{"compound": "cubic FeRuBa₂O₆", "space_group": "Fm3̄m, No. 225", "system": "sulfur at the oxygen position (S(O)), 1 in 24", "method": "DFT-PBEsol", "remark": "not the ground state; doubtful", "ΔE_sub [eV]": 2.90}
{"compound": "hexagonal Sc₄GeN₃", "space_group": "P6₃/mmc, No. 194", "system": "tin at the germanium position (Sn(Ge)), 25% Sn", "method": "r2SCAN+SOC", "DOS near EF (about ±0.4 eV) [states/eV per atom]": 0.181}
{"compound": "Ir3NiSi2", "space_group": "Pmc21", "system": "Ge substituting for Si (next to 9 Ir and 1 Ni), 1 in 8", "method": "BEEF-vdW", "DOS near EF (about ±0.4 eV) [states/eV per atom]": 0.621}
{"compound": "hexagonal CuAuBa₂As₂", "space_group": "P6̄m2, No. 187", "system": "(112̄0) slab, 8.8 Å film", "method": "vdW-DF-C09", "remark": "doubtful: it includes the strain energy of another functional's geometry", "surface energy [J m-2]": 0.96}
{"compound": "cubic RuTiBa₂O₆", "space_group": "Fm3̄m, No. 225", "method": "SevenNet-0 (machine-learned potential)", "formation energy [eV atom⁻¹]": -2.46}
{"compound": "tetragonal Ag₂Au₉Pd", "space_group": "P4/mmm, No. 123", "system": "neutral vacancy on the gold sublattice (V(Au)) (site 3 of 4), 24-atom cell", "method": "optB86b-vdW", "DOS near EF (about ±0.4 eV) [states/eV per atom]": 0.302}
{"compound": "alpha-WLa₂O₆", "system": "(100) slab, 11.0 Å film", "method": "DFT-PBEsol", "EA [eV]": 4.22}
{"compound": "MgZn2HgSe2Te2", "space_group": "Pm", "method": "DFT-HSE06", "electron effective mass [mₑ]": 0.11}
{"compound": "θ-Al2Cu", "space_group": "I4/mcm", "system": "(101) surface, 3.8 Å film", "method": "DFT-PBEsol", "workfunction [eV]": 4.51}
{"compound": "TaNb2Al9", "space_group": "C2/m", "system": "(110) surface, 10.5 Å film", "method": "DFT-PBEsol", "surface energy [J m-2]": 2.27}
{"compound": "tetragonal ordered Hf₀.₅Ti₁.₅Cu", "space_group": "P4mm, No. 99", "system": "(110) slab, 8.4 Å film", "method": "MACE-MPA-0 (machine-learned potential)", "surface energy [J m-2]": 1.71}
{"compound": "monoclinic Pt₅Mn", "space_group": "C2/m, No. 12", "method": "LDA (VWN)", "remark": "not the ground state", "theoretical band gap [eV]": 0.00}
{"compound": "monoclinic ordered Cd₀.₂₅Zn₀.₇₅S₀.₅Se₀.₅", "space_group": "Cm, No. 8", "system": "(010) slab, 7.9 Å film", "method": "DFT-HSE06", "theoretical band gap [eV]": 2.95}
{"compound": "triclinic Ta₂Bi₄O₁₁", "space_group": "P1̄, No. 2", "method": "DFT-HSE06", "theoretical largest energy gap near the Fermi level [eV]": 4.114, "theoretical ε(lowest unoccupied) − ε(highest occupied) [eV]": 4.114}
{"compound": "zircon-type VLuO₄", "space_group": "I4₁/amd, No. 141", "system": "phosphorus at the oxygen position (P(O)), 12.5% P", "method": "DFT (LDA)", "M_tot per cell [μB]": 1, "largest atomic spin magnetic moment [μB]": 0.299}
{"compound": "triclinic ordered W₀.₅Mo₀.₅S₀.₂₅Te₁.₇₅", "space_group": "P1, No. 1", "system": "neutral hydrogen interstitial (Hᵢ), 24-atom cell, from the pure elements", "method": "DFT-r2SCAN", "remark": "doubtful: it includes the strain energy of another functional's geometry", "formation enthalpy [eV]": 0.65}
{"compound": "monoclinic Au₃Pd₂La₂", "space_group": "C2/m, No. 12", "system": "neutral boron interstitial (Bᵢ), 28-atom cell, from the pure elements", "method": "PET-MAD-S 1.6 (machine-learned potential)", "formation enthalpy [eV]": 1.14}
{"compound": "tetragonal Ir₃Si", "space_group": "I4/mcm, No. 140", "method": "DFT-r2SCAN", "DOS near EF (about ±0.4 eV) [states/eV per atom]": 0.539}
{"compound": "tetragonal SnAg₄", "space_group": "I4/m, No. 87", "method": "DFT-HSE06", "DOS near EF (about ±0.2 eV) [states/eV per atom]": 0.217}
{"compound": "tetragonal ordered In₀.₂Al₀.₈P₀.₂Sb₀.₈", "space_group": "I4̄, No. 82", "system": "(100) slab, 4.8 Å film", "method": "DFT-PBEsol", "surface energy [J m-2]": 0.89}
{"compound": "monoclinic ordered MgIn₀.₅Al₁.₅O₄", "space_group": "C2/m, No. 12", "system": "neutral vacancy on the aluminum sublattice (V(Al)) (4-fold site), 28-atom cell", "method": "DFT-r2SCAN", "M_tot per cell [μB]": 3.001, "largest atomic spin magnetic moment [μB]": 0.699}
{"compound": "rhombohedral Cu₂NiCo₄", "space_group": "R3̄m, No. 166", "method": "PET-OMat-S (machine-learned potential)", "elastic tensor component C44 [GPa]": 67.06, "Poisson's ratio (Hill)": 0.299, "polycrystalline longitudinal elastic wave velocity vl [km s⁻¹]": 5.635, "transverse wave speed cT in a polycrystalline solid [km s⁻¹]": 3.015, "θD from the mean sound velocity [K]": 449.7}
{"compound": "ordered In₀.₅Ga₀.₅Se₀.₇₅Te₀.₂₅", "system": "neutral vacancy on the selenium sublattice (V(Se)) (site 2 of 3) in a sheet, 32-atom cell, from the pure elements", "method": "r2SCAN+D4+SOC", "remark": "doubtful: it includes the strain energy of another functional's geometry", "formation enthalpy [eV]": 2.42}
{"compound": "Sc8SnSb5", "space_group": "I-4", "system": "neutral Ar interstitial, 28-atom cell, from the pure elements", "method": "DFT-HSE06", "remark": "doubtful: it includes the strain energy of another functional's geometry", "formation enthalpy [eV]": 5.85}